Computed values

- Mn2TiO4 spinel (Fd-3m): WC (remark: not the ground state) net spin moment 1.43 Bohr magnetons per atom; vs expt.: saturation moment per atom 0.0643 μB (spinel)
- CoCu (Cmmm), at 6 GPa: DFT-PBEsol net spin moment 0.79 Bohr magnetons per atom
- RhCo (R-3m), -1% strain applied along the [11-20] axis: DFT-PBE net spin moment 1.16 Bohr magnetons per atom
- Ba2Mn2Sb2O (P63/mmc), +2% (0001) biaxial strain, out-of-plane dimension fixed: AM05 net spin moment 1.38 Bohr magnetons per atom